Calculated properties

IrNiSn4 (P4/mmm), (101) surface, 10.9 Å film by MACE-MPA-0 (machine-learned potential) → γ_surf 0.6 J m⁻²
BiSeBr (P3m1) by HSE06+D3 → theoretical band gap E_g 1.9 eV; vs lab value: BiSeBr (Pnma): optical gap 1.54 eV (light polarised E perpendicular to c)
ScTi2Fe3 (P4/mmm) by r2SCAN → density of states within about 0.2 eV of the Fermi energy 0.488 states/eV per atom
LaN2 (Fm-3m), (110) surface, 8.1 Å film by LDA (remark: doubtful: the cells may differ in a second way, such as a distortion that only some of them made, so their differences needn't come from the stated change) → WF 2.1 eV
trigonal Ga4TeS3 (P3m1, #156) by r2SCAN+D3(BJ) → lattice constant a 3.711 Å, c-axis length 15.88 Å
hexagonal La3CrAl3Ge2 (P-62m, #189) by SevenNet-l3i5 (machine-learned potential) → lowest optical phonon frequency at Γ (imaginary shown as negative) 66.60 1/cm
tetragonal LiPdH (P4/mmm, #123) by r2SCAN+SOC → density of states within about 0.2 eV of the Fermi energy 0.137 states/eV per atom
monoclinic Sc2BiSbTe6 (Cm, #8) by r2SCAN+D3(BJ) → lattice constant a 7.331 Å, lattice parameter b 4.233 Å, c-axis length 20.84 Å